According to DFT (PBEsol), a neutral zinc-site vacancy (V_Zn) in O4SiZn2-II (28-atom cell, from the pure elements) has a formation energy of 6.4 eV. According to PBE0+D3(BJ)-ATM, P substituting for N (3-fold site) in Al2InN3 in Cmc21 (1 in 18) has a calculated max. energy gap near E_F of 3.209 eV and a calculated occupied-unoccupied gap of 3.209 eV. At the r2SCAN meta-GGA level, hexagonal N6NbTa5 (10-10) in No. 189 (13.5 Å film) shows a WF of 4.6 eV. According to DFT-LDA, the (100) surface of CoNiSi4 in P4/nmm (7.5 Å film) has a WF of 5.2 eV. According to r2SCAN meta-GGA, the (100) surface of Fe4Co in C2/m (6.9 Å film) (remark: doubtful) has a D(E) averaged from about 0.2 eV below to about 0.2 eV above E_F of 1.822 states/eV per atom. At the HSE06 hybrid DFT level, a free-standing 2D crystal of CaCl12Mg4Zn shows a VBM depth below vacuum of 9.1 eV. At the PBE+SOC level, tetragonal MoTaW14 in No. 121 (remark: doubtful: it includes the strain energy of another functional's geometry) shows an alloy formation enthalpy from the P-4m2 parent compounds W7Mo and W7Ta of -6.438 meV/atom. At the optB88-vdW level, In2GaPAs2 in P3m1 shows a calculated band gap of 0.0 eV. At the LAK level, hcp Mg shows a D(E) averaged from about 0.4 eV below to about 0.4 eV above E_F of 0.335 states/eV per atom. According to PET-OMat-S (machine-learned potential), a neutral germanium-on-silicon antisite defect (Ge_Si) (site 2 of 2) in tetragonal ordered Ge0.5Si2.5N4 in No. 82 (28-atom cell, from the pure elements) has a formation energy of 2.3 eV. According to DFT (PBEsol), a neutral antimony-site vacancy (V_Sb) (next to 4 Ga) in trigonal AlGa2PSb2 in No. 156 (24-atom cell, from the pure elements) (remark: doubtful: it includes the strain energy of another functional's geometry) has a formation energy of 2.6 eV. According to DFT (PBE), the (110) surface of InTiF4 in P-43m (7.3 Å film) has a magnetization M of 0.2 Bohr magnetons per atom. According to DFT (PBEsol), rhombohedral F3H6LaY2 in No. 166 has a volume of 15 Å³ per atom. At the DFT (PBEsol) level, Cs2H4AsPO8 in Pm shows a largest normal-mode wavenumber at the simulation cell's Brillouin-zone center of 2715 cm-1. According to HSE06@PBE, the (11-20) surface of Pb3SSe2 in P-3m1 (8.7 Å film) has an electron affinity (EA) of 3.4 eV. According to DFT (PBE), substitutional iron (Fe_Co) (site 2 of 2) in dhcp Co (2.78% Fe) has a D(E) averaged from about 0.4 eV below to about 0.4 eV above E_F of 1.022 states/eV per atom, a spin polarization around the Fermi energy of -64.45 %, a M_tot per cell of 60 Bohr magnetons and a largest local magnetic moment (spin contribution) of 2.594 Bohr magnetons.